| Compound | Space group | Theory | Result |
|---|---|---|---|
| ZrPdCu | I4mm | r2SCAN | density of states within about 0.2 eV of the Fermi level 0.438 states/eV per atom; mean Fermi velocity 4.674 10⁵ m/s; Drude plasma energy (mean over directions) 4.246 eV; Drude plasma energy (in the basal plane) 4.471 eV; Drude plasma energy (along c) 3.756 eV; resistivity times mean free path, ρλ (mean over directions) 14.44 10⁻¹⁶ Ω m² |
| monoclinic Nb3Si5As | C2, monoclinic | PBEsol | density of states within about 0.2 eV of the Fermi level 0.323 states/eV per atom; shear modulus (Hill average) 141.9 GPa; Young's modulus (Hill average) 337.6 GPa; Poisson's ratio (Hill average) 0.190; longitudinal speed of sound in a polycrystal 7.707 km/s; transverse speed of sound in a polycrystal 4.770 km/s |